| formula | symmetry | case | method | lattice thermal conductivity within one 100 nm grain (a) [W/(m K)] | lattice thermal conductivity within one 100 nm grain (b) [W/(m K)] | lattice thermal conductivity within one 100 nm grain (c) [W/(m K)] |
|---|---|---|---|---|---|---|
| monoclinic Ag2Cs2PaTe4 | C2/m | at 300 kelvin | r²SCAN+rVV10 | 0.48 | 0.53 | 0.34 |
| rhombohedral Ba2O8Pt3 | R-3m | at 300 kelvin | DFT-r2SCAN | 8.5 | 8.5 | 4.4 |
| monoclinic Mn3O8Sr2 | C2/m | at 600 kelvin | r²SCAN+U | 3.3 | 4.0 | 4.8 |
| BaSr2S3 | Immm | at 300 K | r²SCAN+rVV10 | 3.9 | 3.7 | 3.0 |
| triclinic Hf7O16Zr | P-1 | at 300 kelvin | DFT-r2SCAN | 6.3 | 6.3 | 6.1 |
| orthorhombic Ba2S5ScY | Cmc2_1 | at 600 kelvin | r²SCAN+rVV10 | 1.4 | 0.93 | 0.67 |
| orthorhombic Cd2HgSeTe2 | Cmc2_1 | at 300 kelvin | r²SCAN+rVV10 | 0.58 | 0.51 | 0.59 |
| monoclinic O5PdSe2 | C2/c | at 300 kelvin | r²SCAN+rVV10 | 1.9 | 2.6 | 4.0 |
| triclinic GaMn2O6Zn | P1 | at 300 kelvin | r²SCAN+U | 5.5 | 5.8 | 5.2 |
| tetragonal InPS4 | I-4 | at 600 kelvin | DFT-r2SCAN | 1.2 | 1.2 | 1.5 |
| orthorhombic Na2O3Pt | Fddd | at 600 kelvin | DFT-r2SCAN | 3.2 | 3.9 | 3.7 |
| monoclinic Mg2O4Zr | C2/m | at 600 kelvin | DFT-r2SCAN | 2.8 | 5.8 | 3.6 |